First-principles data

Within hybrid DFT (HSE06), TiVRuSn in F-43m is found to have a magnetic moment of 0.75 Bohr magnetons per atom. Within DFT (PBEsol), a (001)-oriented slab of Al8Rh2Fe (about 11 Å thick (on the ordered crystal's own axes), with Ga for the outermost Al) is found to have a magnetic moment of 0.06 Bohr magnetons per atom. CoPtNi3 in R3m was studied in MVS, where its magnetic moment equals 0.89 Bohr magnetons per atom. Ta2FeBa3O9 in P-3m1, #164 was studied in DFT (r2SCAN), where its magnetic moment equals 0.27 Bohr magnetons per atom. Within hybrid DFT (HSE06), the Al4CrHf(001) surface in Pmma, #51 (6.6 Å film) is found to have a magnetic moment of 0.55 Bohr magnetons per atom. As measured, FeDySi (P4/nmm) has a saturation moment per atom of 1.73 μB (PbFCl type). Within HSEsol, FeDySi in P4/nmm, #129 is found to have a magnetic moment of 1.84 Bohr magnetons per atom. Within rMS-RPBEl, Ti2Ag3 in P4/nmm is found to have a magnetic moment of 0.13 Bohr magnetons per atom. Within HISS, a (0001)-oriented slab of cobalt metal (about 10 Å thick, with Rh for the outermost Co) is found to have a magnetic moment of 1.34 Bohr magnetons per atom. Within r2SCAN+rVV10, the FeRuSrO6(11-20) surface in P312, #149 (10.1 Å film) is found to have a magnetic moment of 0.44 Bohr magnetons per atom. The (11-20) surface of MgLa2MnO6 in R-3 (8.2 Å film) was studied in DFT (PBEsol), where its magnetic moment equals 0.30 Bohr magnetons per atom. Within DFT (PBEsol), a (001)-oriented slab of AgPd6Fe2 (about 8 Å thick (on the ordered crystal's own axes), with Co for the outermost Fe) is found to have a magnetic moment of 0.71 Bohr magnetons per atom. Within DFT (r2SCAN), NbNiSi2 in P4/nmm is found to have a magnetic moment of 0.14 Bohr magnetons per atom.